Simulation summary

cubic Pd [Fm-3m], neutral point defect v_Pd, 27-atom simulation cell by PBE (remark: doubtful) → density of states within about 0.4 eV of the Fermi level 1.630 states/eV per atom
trigonal WMoN2 [P-3m1] by BLYP → density of states within about 0.4 eV of the Fermi level 0.451 states/eV per atom
orthorhombic Mn2FeO6 [Cmce] by PBE+D3(BJ) (remark: not the ground state; doubtful) → density of states within about 0.4 eV of the Fermi level 0.379 states/eV per atom, spin polarisation near the Fermi level -90.80 %
trigonal Ta3Mo2WN6 [P3] by r2SCAN (remark: doubtful: the average over energy may be far from the value at the Fermi level itself, and can even change the other way) → density of states within about 0.4 eV of the Fermi level 0.453 states/eV per atom
Nb2CP MAX phase, point defect Br_P, 1 of 8 replaced by PBEsol → density of states within about 0.4 eV of the Fermi level 0.386 states/eV per atom
diamond-cubic Ge [Fd-3m], As substituting for Ge, 12.5% As by WC+SOC → density of states within about 0.4 eV of the Fermi level 0.315 states/eV per atom
tetragonal NiCo2S4 [I41/amd], neutral point defect S_Co, 28-atom simulation cell by LDA → density of states within about 0.4 eV of the Fermi level 0.468 states/eV per atom
orthorhombic YThP4 [Pmn21] by PBEsol → density of states within about 0.4 eV of the Fermi level 0.434 states/eV per atom